The Te_P defect in InP (indium monophosphide) (charge +1, no free-carrier scattering, 1e20 defects/cm³) was studied in HSE06 (partly with r²SCAN force constants) + T-matrix and Boltzmann transport (remark: the same calculation in r2SCAN missed its lab check on dopants that give free carriers; the defect's scattering is probably a little low), where its mean phonon-defect scattering rate (0.5 THz) equals 0.045 ns⁻¹, its mean phonon-defect scattering rate (1 THz) equals 1.6 ns⁻¹, its mean phonon-defect scattering rate (1.5 THz) equals 57 ns⁻¹, its mean phonon-defect scattering rate (2 THz) equals 41 ns⁻¹ and its mean phonon-defect scattering rate (3 THz) equals 19 ns⁻¹.